First-principles data

[PBEsol] LaPSc in I4/mmm: bulk modulus = 74 GPa